First-principles data

formula; symmetry; system; functional; result
Ga2Al3PAs4; R3m; (11-20) surface, 4.0 Å film; hybrid DFT (HSE06); calculated minimum direct band gap 2.744 eV
Zr6MnSn2; P-62m; neutral Mn-on-Sn antisite (Mn_Sn), 27-atom cell; hybrid DFT (HSE06); largest local spin magnetic moment μ_spin 4.439 μ_B
Ti4O5; I4/m; -; hybrid DFT (HSE06); DOS near EF (about ±0.4 eV) 0.312 states/eV per atom
CuInS2; R3m; (11-20) surface, 9.7 Å film; PET-MAD-S 1.6+D3(BJ) (machine-learned potential); surface energy σ 0.60 J/m^2